Simulation summary

Formula; Symmetry; Case; Functional; Remark; Result
diamond(100)-(2×1) with each dimer atom capped by one H; -; etch step (*C)2(*CH)CH + HF(g) + HF(g) → (*C)2(*CH)CF + HF(g) + H2(g) (HF replacing H, with a second HF as the proton's relay), 1.01 nm² supercell; HSE06-D3(BJ)//r2SCAN+rVV10 with a CCSD(T) cluster correction; "r2SCAN+rVV10 missed its lab check on barriers; the saddle may be that of another motion"; "activation barrier (from the adsorbed state) 3.66 eV; transition-state energy (relative to the separated reactants) 3.24 eV; reverse barrier (from the adsorbed products) 2.79 eV"
indium zinc oxide (amorphous, 1 In per 2 Zn); -; "O atom (neighbours Zn at 1.93 Å (which has 4 O), Zn at 1.97 Å (4 O), Zn at 1.97 Å (4 O), In at 2.20 Å (5 O); 2.74 Å from the defect) at an O vacancy (charge 0; the missing O was bonded to 2 In and 2 Zn; nearest metals Zn at 1.7 Å, In at 2.1 Å, In at 2.1 Å, Zn at 2.7 Å and Zn at 3.3 Å), spectrum broadened by 1 eV, photon energies calibrated using the experimental ZnO peak"; LAK with a full core hole on r2SCAN geometries; "such values missed their lab check; a learned potential made the glass; it may ionize in a larger cell"; "onset of the O K-edge absorption (where the cross-section reaches 0.25 Mb) 531.61 eV; centroid of the O K-edge absorption (over 528 to 548 eV) 538.63 eV; peak energy of the O K-edge absorption (1st of 3 peaks) 536.0 eV; peak energy of the O K-edge absorption (2nd of 3 peaks) 544.2 eV; peak energy of the O K-edge absorption (3rd of 3 peaks) 546.8 eV"
HfZrO4; Cmmm; Ce on Hf's site; G₀W₀@r2SCAN + r2SCAN relaxation energies; "less sure for a partly filled d or f shell; the host's gap may be too narrow; not converged with the cell's size; not checked against measurements"; transition level above valence band (0/-1) 3.46 eV
ZB gallium arsenide; -; Au substitutional on Ga, charge +1, spin 3/2, about C3v symmetry, nucleus: As with 3 Ga at 2.45 to 2.46 Å and 1 Au at 2.52 Å, 2.52 Å from the atom with the most spin, mean of 3 alike; PBEsol on HSE06 geometries; "the ground state is unsure; not a gapped ground state in this method"; net spin on the atom (in its Voronoi cell) 0.210 electrons
amorphous SiOₓ with x = 1.5 (modelled as Si44O66); -; reaction Si-Si + HCl → Si-Cl + H-Si of one molecule with one Si-Si bond, mean over 3 typical bonds; rev-vdW-DF2 on r2SCAN+rVV10 geometries; "barely checked against measurements; the glass is a bond-switching model; probably about 0.2 eV too low, to judge by coupled cluster on molecules; many such bonds gave no path"; "transition-state energy (relative to the free gas and the empty glass) 1.69 eV; activation barrier (from the molecule's lowest state beside the bond) 1.54 eV"
the second intermediate in the aqueous cleavage of the Si-H bond of Si(OH)3-H by acid hydrolysis with H3O⁺; -; "3 further explicit waters, etchant at 1 mol/L, associative path; at this point: adduct"; ωB97M-V/SMD//B3LYP-D4; -; "Si-H Wiberg bond order (bond to the leaving group) 0.83; intrinsic atomic orbital charge on the central Si 1.65 e; intrinsic atomic orbital charge on the leaving H -0.23 e"
Mo; Im-3m; C-H pair (interstitial C and interstitial H), 108-site supercell, 2.43 Å apart, sharing 2 host neighbours, C beside 6 Mo, H beside 4 Mo; RPBE on rescaled r2SCAN geometries; "not checked against measurements; the interaction reaches far, so further shells and periodic images may matter"; binding energy (positive if they attract) -0.002 eV
zb Al0.67Sc0.33N with 8.33% anion substitution by As; -; fully relaxed, single Al32Sc16N44As4 SQS; r2SCAN+rVV10; -; volume per cation site 24.70 Å³
amorphous indium gallium zinc oxide with an atomic ratio of In:Ga:Zn = 1:3:6; -; "O atom (bonded to 2 In and 2 Zn; 2.85 Å from the defect) at an O vacancy (charge +2; the missing O was bonded to 1 In and 3 Zn; nearest metals Zn at 2.2 Å, Zn at 2.2 Å, Zn at 2.3 Å, In at 2.4 Å and Zn at 3.0 Å)"; r²SCAN; "not checked against measurements; a learned potential made the glass; includes a lasting rearrangement of the glass; without the cell's charged background, about 0.2 eV higher per unit of positive charge; with the core hole its sign may differ"; "initial-state O 1s binding-energy shift (relative to its element's mean in the defect-free film) 0.04 eV; initial-state O 1s binding-energy shift (relative to the same atom without the defect) 0.38 eV"
Si0.75Ge0.25(001) channel strained to Si with HfO2/SiO2 as gate dielectric; -; "Si atom (bonded to 1 Cl at 2.08 Å, 2 Ge at 2.34 Å and 1 Si at 2.46 Å; bonded to the added Cl; 0.8 Å into the Si0.75Ge0.25 from the Si0.75Ge0.25/SiO2 interface at the channel's lower face) at a Si dangling bond (backed by two Ge and one Si) with added Cl (charge 0; 0.1 Å into the Si0.75Ge0.25 from the Si0.75Ge0.25/SiO2 interface at the channel's lower face) in a stack"; r2SCAN ΔSCF on HSE06 geometries; "atoms' shifts narrowly missed their lab check; one small model of the interface; the alloy is an ordered stand-in; the frozen core made Si's shifts 12% too large in test molecules"; core-level Si 2p binding-energy shift (relative to the same atom without the defect) 0.74 eV
gallium zinc oxide (amorphous, 5 Ga per 1 Zn); -; "Ga atom (bonded to 4 O; to 5 O without the defect; 2.38 Å from the defect) at an O vacancy (charge +2; the missing O was bonded to 4 Ga; nearest metals Ga at 2.0 Å, Ga at 2.1 Å, Ga at 2.3 Å, Ga at 2.4 Å and Ga at 3.6 Å)"; LAK on r2SCAN geometries; "such values missed their lab check; a learned potential made the glass"; quadrupole coupling C_Q of ⁷¹Ga 25.4 MHz
HN(CH3)2 adsorbed on Ni/Si-terminated NiSi(010) (axes b < a < c); -; -; optB88-vdW//rev-vdW-DF2; the same calculation in rev-vdW-DF2 missed its lab check; "adsorption energy (negative if bound) -1.45 eV; formation energy (against CH4(g), NH3(g) and H2(g)) 0.43 eV"
the reaction Al(CH3)F2* → AlF2* + CH3* on Al-terminated Ni2Al3(10-11); -; -; optB88-vdW//rev-vdW-DF2; the same calculation in rev-vdW-DF2 missed its lab check; "activation barrier from the adsorbed reactant 0.92 eV; energy of the transition state relative to the gas-phase reactant -1.51 eV"
alpha-quartz GeO2; P3121; Al on Ge's site next to N on O's site, charge 0, spin 1, about C1 symmetry, nucleus: Ge with 3 O at 1.73 Å and 1 N at 1.88 Å, 1.88 Å from the atom with the most spin; HSE; the isotropic part lacks core polarization; "isotropic ⁷³Ge hyperfine coupling a 14.2 MHz; axial ⁷³Ge hyperfine coupling b (A∥ = a + 2b) 0.50 MHz"
interstitial H near the interface of amorphous La2O3 on amorphous SiO2; -; 1.8 Å into the amorphous La2O3 from interface 2, bonded to 1 O at charge +1, bonded to 3 La at charge -1; HSE; "one site in one model; shallow levels aren't counted; includes a wider rearrangement of the stack"; "stable charge with the Fermi level at the VBM of amorphous La2O3 1 e; stable charge with the Fermi level at the CBM of amorphous La2O3 -1 e"
elementary step NH2* → NH* + H* on D0₂₃-type ZrAl3(110) with Al termination; -; -; rev-vdW-DF2; not checked against measurements; reaction energy (each species adsorbed separately) 0.17 eV
CH2CH2OH on Ru(0001) with 1.3 DMBD nm⁻² preadsorbed; -; 1.59 nm² cell, dmbd: 2,3-dimethylbutadiene; RPBE//rev-vdW-DF2; "the same calculation in rev-vdW-DF2 missed its lab check on clean surfaces; the clean surface's cell may differ in width"; change in adsorption energy from the clean surface (positive if weaker) 0.21 eV
luzonite-type Ga3AlAs4; -; H interstitial, chemically ordered alloy; r2SCAN with HSE06 band edges; a lower state may be missing; "highest stable charge 1 e; lowest stable charge -1 e"
clean Si(001)-2×1, with its top layer of P; -; neutral N atom on Si's site, 2.36 nm² cell; rev-vdW-DF2//r2SCAN+rVV10; "r2SCAN+rVV10 missed its lab check; includes a rearrangement of the surface"; "segregation energy from the ninth atomic layer to the third atomic layer (under a dimer row) (negative if favourable) -0.97 eV; segregation energy from the ninth atomic layer to the fourth atomic layer (between the dimer rows) (negative if favourable) 0.28 eV; segregation energy from the ninth atomic layer to the fourth atomic layer (under a dimer row) (negative if favourable) -0.53 eV; segregation energy from the ninth atomic layer to the sixth atomic layer (negative if favourable) 0.03 eV"
the aqueous cleavage of the Al-N bond of Al(OH)2(H2O)-NH2 (a cluster model of AlN) by acid hydrolysis with H3O⁺; -; 3 further explicit waters, etchant at 1 mol/L, hydrolysis; DLPNO-CCSD(T)/CBS//B3LYP-D4 plus ωB97M-V/SMD solvation; "this method missed its lab check; includes the metal's uptake of water; the metal may hold too few waters"; "Gibbs energy of the reactant complex relative to the separated reactants (25 °C) -4.9 kJ/mol; Gibbs energy of the transition state relative to the separated reactants (Al-N breaks and H transfer, 25 °C) 35.6 kJ/mol; Gibbs energy of the product complex relative to the separated reactants (25 °C) -24.1 kJ/mol"
bare tetragonal SrTiO3(001), SrO-ended; -; ordered monolayer of the sulfonic acid C6H6O3S (R-SO3H → RSO3* + H*, R = phenyl, H* on a surface anion); BEEF-vdW on rev-vdW-DF2 geometries; "not checked against measurements; a small difference, which magnifies errors"; reaction energy per added molecule (on going from 2.20 to 3.30 per nm², negative if favourable) -2.9 eV
indium zinc oxide (amorphous, 1 In per 5 Zn); -; "Zn atom (bonded to 4 O; to 5 O without the defect; 3.03 Å from the defect) at interstitial H (charge +1; as a hydroxyl; nearest metals Zn at 2.2 Å, Zn at 2.4 Å, Zn at 2.5 Å, Zn at 2.6 Å and Zn at 3.0 Å)"; r²SCAN; "such values missed their lab check; a learned potential made the glass; includes a lasting rearrangement of the glass"; "quadrupole coupling C_Q of ⁶⁷Zn 21.8 MHz; field-gradient asymmetry η 0.74"
monoclinic ZrO2; P21/c; Mg on Zr's site next to Ta on Zr's site, in its lowest form at each charge; r²SCAN; not checked against measurements; "relaxation volume (charge -2, Fermi level at the valence band top) -0.7 Å³; relaxation volume (charge -2, Fermi level at the conduction band bottom) -1.0 Å³"
Ge (germanium); Fd-3m; ordered substitutional alloy with Sn occupying 1/16 of the Ge sites, F-43m Ge15Sn cell, zero net charge, (111)[11-2] shear deformation with all other strains free to relax; r²SCAN; -; distance between the Ge-Sn neighbours that the load stretches most (at 38.5% shear strain) 2.706 Å